Computed values

amorphous In-Zn-O with In:Zn = 2:1, 48 In atoms, defect-free, quenched sample 5 by r²SCAN (remark: not checked against measurements; a learned potential made the glass) -> standard deviation of the initial-state In 1s core-level shift across atoms 0.23 eV, min. In 1s ΔE_B (initial state, vs. mean) -0.42 eV, maximum initial-state In 1s CLS (site BE minus the atoms' mean BE) 0.57 eV